Calculated properties

Within GAM, Ag5Ga4 [I4/mmm] is found to have a DOS near EF (about ±0.2 eV) of 0.298 states/eV per atom. Within DFT-HSE06, tetragonal triuranium silicide (101) (4.8 Å film) is found to have a DOS near EF (about ±0.2 eV) of 1.085 states/eV per atom.